SrCaSc4O8 in F-43m
functional: r²SCAN+D3(BJ)-ATM
remark: without LO-TO splitting
top optical phonon: 653 cm-1

CoPtSi4 in R-3m
functional: DFT-HSE06
remark: without LO-TO splitting
top optical phonon: 383 cm-1

BaSrBi2S5 in Cm, +1.2% shear strain between [100] and [010]
functional: DFT-PBEsol
remark: without LO-TO splitting
top optical phonon: 271 cm-1

VWSe3Te in P3m1, using the NbWSe3Te cell parameters
functional: r²SCAN+D3(BJ)
remark: without LO-TO splitting
top optical phonon: 340 cm-1

NiZrF6 in Fm-3m, +1.5% biaxial strain in the (001) plane
functional: PBE0-1/3
remark: without LO-TO splitting
top optical phonon: 658 cm-1

RbBeCl3 in Cmc21, ε = +2.4% along [001], all other strain components zero
functional: DFT-PBEsol
remark: without LO-TO splitting
top optical phonon: 625 cm-1

NaLiH4O2BrI in Pm, 8 GPa
functional: r²SCAN+D3(BJ)
remark: without LO-TO splitting
top optical phonon: 3510 cm-1

SrCu2O3 in Pmmn, ε_[001] = -1%, uniaxial
functional: DFT-r2SCAN
remark: doubtful: the result may have an error that comes from the set-up or the analysis; without LO-TO splitting
top optical phonon: 593 cm-1